| formula | space group | case | theory | remark | result |
|---|---|---|---|---|---|
| protonation of adsorbed acac by N2H4* to form Hacac* and NH2NH* on Mo(321) | - | Hacac: acetylacetone (enol), acac: acetylacetonate | r²SCAN+rVV10//rev-vdW-DF2 | not checked against measurements | reaction energy (each species adsorbed separately) 0.12 eV |
| quartz (O2Si) | P3_221 | point defect Ga_Si, charge 0, spin 1/2, about C1 symmetry, nucleus: O with 2 Si at 1.59 to 1.63 Å, 2.54 Å from the atom with the most spin | HSE06 | HSE06, which gave the structure, may spread the hole too far | net p spin on the atom (in its PAW sphere) 0.069 electrons |
| (100) surface of δ-ZnCl2 | - | reaction Zn(CH3)* + Cl* + CH4(g) → Zn(CH3)2* + HCl(g) at a top Zn atom (originally bonded to 4 Cl), cell area 1.82 nm² | ωB97M-V//r²SCAN+rVV10 | not checked against measurements; a state may be metastable | reaction energy of the ligand's uptake 2.19 eV |
| pseudomorphic Ni/Au(110) | - | - | RPBE | the same calculation in r2SCAN+rVV10 missed its lab check on wetting; includes a change of the substrate itself; a form with a torn or sheared substrate is lower | energy per atom to add monolayer 1 from the unstrained bulk metal (negative if it wets) 0.73 eV; change in surface energy from the first monolayer, against the bulk metal 0.94 J/m²; binding energy per atom of the first monolayer against free atoms (positive if bound) 3.40 eV; energy per atom to bury the first monolayer under the substrate's top layer -0.15 eV |
| Ti-doped m-Hf0.5Zr0.5O2 (P21/c), 6.25 cat% Ti | - | -2% biaxial strain relative to the polar phase's (111) plane, lowest-energy orientation for this phase, one Hf15Zr15Ti2O64 SQS cell | LDA | not checked against measurements; the monoclinic phase is strongly distorted | shortest edge of the pseudocubic cell 4.982 Å; middle edge of the pseudocubic cell 5.094 Å; longest edge of the pseudocubic cell 5.285 Å |
| gas-phase reaction Y(NEtMe)3 + H2O → Y(NEtMe)2(OH) + HNEtMe | - | - | ωB97M-V | not checked against measurements; the saddle lies below the separated products; the reactants first form a complex; the barrier from the reactants' complex may be much higher | activation enthalpy at 298 K (one step, from separated reactants) -89.1 kJ/mol; Gibbs energy of activation at 298 K and 1 bar (one step, from separated reactants) -47 kJ/mol; Gibbs energy of activation at 500 K and 1 bar (one step, from separated reactants) -16 kJ/mol; Gibbs energy of activation at 700 K and 1 bar (one step, from separated reactants) 14 kJ/mol; activation entropy at 298 K and 1 bar (one step, from separated reactants) -143 J/(mol K) |
| gaseous Sn(OAc)2 | - | name: bis(acetato)tin | r²SCAN-D4//ωB97X-D3(BJ) | not checked against measurements | vertical ionization energy 8.86 eV; adiabatic ionization energy 8.52 eV; adiabatic electron affinity (the anion is rearranged) 0.74 eV; anion vertical detachment energy (the anion is rearranged) 1.86 eV |
| bare monoclinic-phase HfO2 (001) substrate | - | surface O atom (bonded to 3 Hf; 2.5 Å below the adsorbate-free surface's top heavy atom) beside reacted H2O (split into OH (on Hf) and H (on O)), surface coverage 0.95 nm⁻² | r²SCAN on r²SCAN+rVV10 geometries | the surface is metastable, as it has a lower form; other products may be lower | Bader charge of O (ground state) -1.33 e; Bader charge of O (with the core hole, counting its charge) -0.81 e |
| bare Ru(0001) surface | - | methoxytrimethylsilane adsorbed, supercell area of 1.01 nm² | r²SCAN+rVV10 | - | molecular adsorption energy (negative if bound) -1.04 eV |
| wurtzite GaN | P6_3mc | point defect Ga_N, total spin moment of 2 μB in the 0 charge state and 1 μB in the -1 charge state | r2SCAN | - | mass-weighted displacement ΔQ between the charge states (0/-1) 1.75 amu^½ Å; largest displacement of an atom between the charge states (0/-1) 0.10 Å |
| H_i in a stack of amorphous SiO2 between Mo(110) electrodes at 1.8 excess O per square nanometre | - | interface 1, 3.8 Å on the electrode side, density per area 8.9×10¹³ cm⁻² | HSE06 | one site in one model | Bader charge of the H atom -0.54 e |
| reaction Rh(hfac)* + H* → Rh* + Hhfac* on Rh(111) | - | Hhfac: hexafluoroacetylacetone (enol), hfac: hexafluoroacetylacetonate | r²SCAN+rVV10//rev-vdW-DF2 | this method puts whole depositions too far uphill; the slab's lower magnetic state isn't used | reaction energy (each species adsorbed separately) 0.17 eV |
| interstitial H atom in the vicinity of the a-HfO2/a-SiO2 interface | - | distance to interface 1 = 3.8 Å, in a-HfO2, CN(O) = 1 at q = +1, CN(Hf) = 3 at q = -1 | TASK | one site in one model; the same calculation in HSE06 missed its lab check | transition level above valence band of amorphous HfO2 (+1/-1) 3.38 eV |
| vacuum-separated Hf0.5Zr0.5O2 (011) slab containing 8 cation layers and constructed from the monoclinic structure (space group P21/c) | - | ordering: alternating Hf/Zr planes, surface substitution: O → NH, 1 per face per cell, cell area: 38 Å² | one-shot HSE06 on r²SCAN+rVV10 orbitals and geometries | not checked against measurements; sensitive to the arrangement of H; the k-mesh can miss a band edge | electron affinity (from the bulk band edge, face with the higher vacuum level) 1.66 eV; electron affinity (from the bulk band edge, face with the lower vacuum level) 1.62 eV |
| amorphous In-Ga-Zn oxide (In:Ga:Zn = 3:1:1) | - | O atom (bonded to 2 In, 1 Ga and 1 Zn; 3.27 Å from the defect) at interstitial H (charge +1; as a hydroxyl; nearest metals Ga at 2.6 Å, In at 2.6 Å, In at 2.6 Å, In at 3.0 Å and Zn at 3.2 Å) | r2SCAN | such values missed their lab check; a learned potential made the glass | quadrupole coupling C_Q of ¹⁷O -2.19 MHz; field-gradient asymmetry η 0.71 |
| C2* → 2 C* on the Si-terminated CoSi2(111) surface | - | - | rev-vdW-DF2 | the saddle has no imaginary mode on a rigid slab; the barrier may be too low, as DFT didn't follow the whole path | C-C distance in the transition state (breaking bond) 2.42 Å; net Bader charge on the adsorbate in the transition state -3.30 e; zero-point correction to the forward barrier -0.05 eV |